Within transition-state theory on r2SCAN+rVV10, the reaction [C4H6O2]H* + RuO4 → [C4H6O2]ORuO2(OH)* at a full inhibitor layer of butanoic acid (bound by nPrCOOH + OH* → C4H7O2* + H2O; 3.4 per nm²), less one molecule per cell, on a-SiO2 slab with 4.1 surface OH per nm² (1.45 nm² supercell, gas pressure 10 Pa) (remark: not checked against measurements; one patch of a glass that a learned potential made; the slab has a lower form; with estimated vibrations) is found to have a log10 of the net rate per site in s⁻¹, ignoring competing reactions (150 °C) of -6.2, a log10 of the net rate per site in s⁻¹, ignoring competing reactions (250 °C) of -4.9 and a log10 of the net rate per site in s⁻¹, ignoring competing reactions (350 °C) of -4.2.
Within LAK on r2SCAN geometries, an O atom (bonded to 2 In and 1 Ga; 3.74 Å from the defect) at interstitial H (charge -1; as a hydroxyl; nearest metals Ga at 2.5 Å, In at 2.6 Å, Zn at 2.8 Å, In at 3.0 Å and In at 3.1 Å) in low-density amorphous structure of InGaZnO4 at 5.24 grams per cubic centimetre (remark: such values missed their lab check; a learned potential made the glass; metals trap two of the electrons, and in HSE06 such forms are almost never as stable as charge +1) is found to have a quadrupole coupling C_Q of ¹⁷O of 3.87 MHz.